Formula & Symmetry & System & Method & Remark & Result \\
\hline
Cu & - & slab cut parallel to the (0001) plane, approximately 15 Å thick, with Au on the outermost Cu sites & GGA-PBE & - & density of states within about 0.2 eV of the Fermi energy 0.304 states/eV per atom \\
rock-salt TiN(110) surface & - & 5.9 Å thick film & revPBE & - & density of states within about 0.2 eV of the Fermi energy 0.554 states/eV per atom \\
YCI & C2/m & sheet, 1 layer & DFT-LDA & - & density of states within about 0.2 eV of the Fermi energy 0.299 states/eV per atom \\
AuAgIn(112̄0) surface & No. 160 & 4.7 Å thick film & GGA-PBEsol & doubtful: the k-mesh, or the interpolation on it, may be too coarse & density of states within about 0.2 eV of the Fermi energy 0.448 states/eV per atom \\
MnCo₂Pd & No. 99 & - & revPBE & - & density of states within about 0.2 eV of the Fermi energy 0.695 states/eV per atom; average Fermi velocity 3.136 10⁵ m/s; spin polarization ratio near the Fermi energy -48.16 %; maximum site-projected spin moment 3.411 μ_B \\
MgAg₂Al(110) surface & No. 225 & 4.6 Å thick film & PBE+D3 & - & density of states within about 0.2 eV of the Fermi energy 0.289 states/eV per atom \\
MnGaSn & P4/nmm & - & DFT-LDA & - & density of states within about 0.2 eV of the Fermi energy 0.737 states/eV per atom; spin polarization ratio near the Fermi energy -63.64 %; maximum site-projected spin moment 1.610 μ_B \\
ThCr2Si2-type BaRh₂As₂(101) surface & - & 7.7 Å thick film & DFT-LDA & - & density of states within about 0.2 eV of the Fermi energy 0.285 states/eV per atom \\
CoZrP₂ & No. 129 & - & GGA-PBE & - & density of states within about 0.2 eV of the Fermi energy 0.648 states/eV per atom \\
CdI2-type FeI₂ & - & atomically thin sheet, 2-layer stack & GGA-PBEsol & - & density of states within about 0.2 eV of the Fermi energy 1.448 states/eV per atom; spin polarization ratio near the Fermi energy -100 %; maximum site-projected spin moment 3.279 μ_B \\
Co₂NiAl(100) surface & No. 139 & 5.3 Å thick film & GGA-PBE & - & density of states within about 0.2 eV of the Fermi energy 1.355 states/eV per atom; spin polarization ratio near the Fermi energy -73.02 %; maximum site-projected spin moment 1.457 μ_B \\
MgCuAl2 & - & (001) film, about 7 Å thick, with Tl for the outermost Al & GGA-PBEsol & doubtful & density of states within about 0.2 eV of the Fermi energy 0.428 states/eV per atom \\
Pt & - & slab cut parallel to the (111) plane, approximately 9 Å thick, with Ir on the outermost Pt sites & rSCAN & - & density of states within about 0.2 eV of the Fermi energy 1.856 states/eV per atom \\
Ti3Pb & - & (0001) film, about 10 Å thick & r²SCAN & doubtful: a missing or small moment may come from starting with too little spin, or none & density of states within about 0.2 eV of the Fermi energy 1.428 states/eV per atom \\
InPbTe₂ & No. 123 & - & GGA-PBE & - & density of states within about 0.2 eV of the Fermi energy 0.402 states/eV per atom; average Fermi velocity 5.668 10⁵ m/s \\
FeNiTe2 & P-3m1 & (11-20) surface, 7.8 Å film & GGA-PBEsol & doubtful & density of states within about 0.2 eV of the Fermi energy 0.856 states/eV per atom \\